With PET-OMat-S (machine-learned potential), we obtain for a (110)-oriented Sc2RuCo surface in P4/mmm, tetragonal (11.1 Å thick) a surface energy of 1.69 J/m^2.
With r2SCAN+rVV10+SOC, we obtain for a (100)-oriented HfMoN surface in P4/nmm, tetragonal (9.5 Å thick) a surface energy of 3.53 J/m^2.
Calculations on a (100)-oriented BaSrAu4 surface in Immm, orthorhombic (4.7 Å thick) with BEEF-vdW (remark: doubtful: it includes the strain energy of another functional's geometry) yield a surface energy of 0.57 J/m^2.
With r2SCAN+SOC, we obtain for the (001) surface of CaMg2Ir in Cmcm (12.0 Å film) (remark: doubtful: it includes the strain energy of another functional's geometry) a surface energy of 0.90 J/m^2.
Calculations on the (110) surface of K2SnBr4 in C2/m (8.1 Å film) with PET-OMat-S (machine-learned potential) yield a surface energy of 0.07 J/m^2.
With mBEEF, we obtain for a (110)-oriented Zn3Al surface in P4/mmm, tetragonal (7.8 Å thick) (remark: doubtful: it includes the strain energy of another functional's geometry) a surface energy of 1.02 J/m^2.
Calculations on a (010)-oriented Zr2Ti3Ge4 surface in P2_1/c, monoclinic (3.4 Å thick) with DFT-PBEsol yield a surface energy of 2.28 J/m^2.
Calculations on the (001) surface of Y4Ge2N in I4/mmm (15.1 Å film) with r2SCAN+rVV10 yield a surface energy of 1.01 J/m^2.
Calculations on a (100)-oriented EuZn2Sn2 surface in P4/nmm, tetragonal (4.5 Å thick) with DFT-HSE06 (remark: doubtful: it includes the strain energy of another functional's geometry) yield a surface energy of 0.65 J/m^2.
With PET-OMAD-S (machine-learned potential), we obtain for a (001)-oriented RuRh2 surface in I4/mmm, tetragonal (17.0 Å thick) a surface energy of 2.37 J/m^2.
Calculations on the (010) surface of IrP2 in P21/c (8.7 Å film) with PET-OMAD-S (machine-learned potential) yield a surface energy of 1.90 J/m^2.
With DFT (LDA), we obtain for the (110) surface of MoRh2Zn in P4/mmm (7.9 Å film) (remark: doubtful: it includes the strain energy of another functional's geometry) a surface energy of 2.71 J/m^2.
Calculations on the (10-10) surface of Fe2Co in P-3m1 (6.9 Å film) with DFT-r2SCAN yield a surface energy of 2.90 J/m^2.
With r2SCAN+SOC, we obtain for a (11-20)-oriented Th2N2Se surface in P-3m1, trigonal (6.0 Å thick) (remark: doubtful: it includes the strain energy of another functional's geometry) a surface energy of 1.25 J/m^2.
Calculations on the (100) surface of FeRhCo2 in I-4m2 (3.6 Å film) with r2SCAN+rVV10 (remark: doubtful: it includes the strain energy of another functional's geometry) yield a surface energy of 2.58 J/m^2.
Calculations on a (101)-oriented La3Zn2 surface in I4/mmm, tetragonal (11.0 Å thick) with PET-MAD-S 1.6 (machine-learned potential) yield a surface energy of 0.90 J/m^2.
With MACE-MPA-0+D3(BJ) (machine-learned potential), we obtain for a (001)-oriented PtS2 surface in Fd-3m, cubic (7.5 Å thick) a surface energy of 1.10 J/m^2.
With SevenNet-0 (machine-learned potential), we obtain for a (11-20)-oriented Co2NiCu surface in P3m1, trigonal (7.4 Å thick) a surface energy of 2.01 J/m^2.
With DFT-r2SCAN, we obtain for a (11-20)-oriented KAsF6 surface in R-3m, rhombohedral (7.5 Å thick) a surface energy of 0.11 J/m^2.
With WC, we obtain for the (010) surface of Sc2Te3 in P21/m (6.1 Å film) (remark: doubtful: it includes the strain energy of another functional's geometry) a surface energy of 0.71 J/m^2.
With WC, we obtain for the (110) surface of RuB in I41md (9.0 Å film) (remark: doubtful: it includes the strain energy of another functional's geometry) a surface energy of 3.18 J/m^2.
With PET-MAD-S 1.6 (machine-learned potential), we obtain for a (11-20)-oriented Zr4SnC2Se surface in P-6m2, hexagonal (6.8 Å thick) a surface energy of 2.10 J/m^2.
With DFT-PBEsol, we obtain for a (110)-oriented BaSr3Zn2 surface in P4mm, tetragonal (5.5 Å thick) a surface energy of 0.47 J/m^2.
With MACE-MPA-0 (machine-learned potential), we obtain for a (10-10)-oriented CrRu3 surface in P6_3/mmc, hexagonal (11.5 Å thick) a surface energy of 2.42 J/m^2.
Calculations on a (010)-oriented HgZnS2 surface in Pmc2_1, orthorhombic (13.8 Å thick) with vdW-DF-C09 yield a surface energy of 0.47 J/m^2.
Calculations on a (001)-oriented Fe5Ni6Ge surface in Immm, orthorhombic (10.5 Å thick) with DFT-HSE06 (remark: doubtful: it includes the strain energy of another functional's geometry) yield a surface energy of 2.21 J/m^2.
Calculations on a (10-10)-oriented hexagonal CoS surface (11.4 Å thick) with DFT-r2SCAN yield a surface energy of 0.70 J/m^2.
With DFT-HSE06, we obtain for the (101) surface of Ta5Nb2 in I4/mmm (9.7 Å film) (remark: doubtful: it includes the strain energy of another functional's geometry) a surface energy of 2.65 J/m^2.
With r2SCAN+D3(BJ), we obtain for the (001) surface of Sc2TiO5 in Cmcm (15.0 Å film) a surface energy of 1.39 J/m^2.
With DFT-PBEsol, we obtain for the (101) surface of Y5PtZn4 in P4/mmm (3.5 Å film) a surface energy of 1.43 J/m^2.
With DFT-PBEsol, we obtain for the (001) surface of Sc2CoSiGe in C2/m (8.3 Å film) a surface energy of 1.44 J/m^2.
Calculations on a (11-20)-oriented Cr4AlGeC2 surface in P-6m2, hexagonal (5.7 Å thick) with DFT-r2SCAN (remark: doubtful: the reference from which the result counts may be unsound) yield a surface energy of 1.82 J/m^2.